DFT results

According to PBEsol, Sr2SnPbO6 (P4/mmm) (remark: doubtful) has a mean density of states in a window of roughly ±0.2 eV centred on E$_{F}$ of 0.024 states/eV per atom.
According to PBE+D3(BJ), a free-standing 2D crystal of SnBrI (cell parameters taken from PbBrI) (remark: doubtful) has a harmonic mean of the directional hole effective masses of 2.337 m_0.